Calculated properties

When orthorhombic Ti8Rh3B6 (Cmmm) is calculated with r2SCAN meta-GGA, the crystallographic density Dx is 6.35 g/cm3, the energy relative to the most stable decomposition products is 20 meV per atom, the cohesive energy per atom is 6.25 eV/atom and the DOS(EF) is 0.48 per eV per atom.
When orthorhombic AlCl2F (Cmc2_1) is calculated with optB86b-vdW, the crystallographic density Dx is 1.82 g/cm3 and the energy relative to the most stable decomposition products is 132 meV per atom.
We ran r²SCAN+rVV10 on tetragonal CsPb2Br5 (I4/mcm) and found that its crystallographic density Dx is 5.87 g/cm3, its energy relative to the most stable decomposition products is -17 meV per atom and its cohesive energy per atom is 3.14 eV/atom.
When monoclinic MgGeO2 (C2/c) is calculated with r²SCAN+U, the crystallographic density Dx is 4.11 g/cm3.
We ran r²SCAN+rVV10 on triclinic CsC2N3 (P1) and found that its crystallographic density Dx is 3.18 g/cm3 and its cohesive energy per atom is 5.35 eV/atom.
We ran r2SCAN meta-GGA on cubic IrSi2 (Fm-3m) and found that its crystallographic density Dx is 9.02 g/cm3, its energy relative to the most stable decomposition products is 58 meV per atom, its cohesive energy per atom is 6.02 eV/atom and its DOS(EF) is 0.31 per eV per atom.
When hexagonal RhAl3 (P6_3/mmc) is calculated with r2SCAN meta-GGA, the crystallographic density Dx is 5.03 g/cm3, the energy relative to the most stable decomposition products is 3 meV per atom, the cohesive energy per atom is 4.75 eV/atom and the DOS(EF) is 0.17 per eV per atom.
When La2CuIrO6 (P21/c) is calculated with r2SCAN meta-GGA, the crystallographic density Dx is 8.32 g/cm3, the energy relative to the most stable decomposition products is 22 meV per atom, the cohesive energy per atom is 5.89 eV/atom and the DOS(EF) is 0.19 per eV per atom.
When Tb2FeSi2 (C2/m) is calculated with r2SCAN meta-GGA, the crystallographic density Dx is 7.30 g/cm3, the energy relative to the most stable decomposition products is 28 meV per atom and the DOS(EF) is 0.45 per eV per atom.
When trigonal Cu2ZrBr6 (P-3) is calculated with optB86b-vdW, the crystallographic density Dx is 4.76 g/cm3 and the energy relative to the most stable decomposition products is 38 meV per atom.
When TlNbF6 (R-3) is calculated with r2SCAN meta-GGA, the crystallographic density Dx is 5.27 g/cm3 and the cohesive energy per atom is 4.82 eV/atom.
We ran r2SCAN meta-GGA on tetragonal LiNb3Ir3Ga3 (I-4m2) and found that its crystallographic density Dx is 10.72 g/cm3, its cohesive energy per atom is 5.65 eV/atom and its DOS(EF) is 1.05 per eV per atom.